First-principles data

compound  symmetry  system  theory  result
TiS  R-3m  -  PW91  density of states within about 0.2 eV of the Fermi level 0.821 states/eV per atom
Y$_{2}$ScAlO$_{6}$  P-6m2  +1% biaxial strain in the (0001) plane  r2SCAN  volume 13 Å³ per atom
CoNi2Cu2  R3m  at 5 GPa  PBEsol  change in volume -2.289 %
Pb2SnTiO6  Fm-3m  -  PBEsol  volume 13 Å³ per atom